Calculated properties

r2SCAN predicts that VZn3Pt5 intermetallic in Imm2, no. 44 (remark: doubtful: the cell and its end members may not have kept one structure) has a ΔH_mix relative to VZn8 (I4/mmm) and VPt8 (I4/mmm) of -265.1 meV atom⁻¹.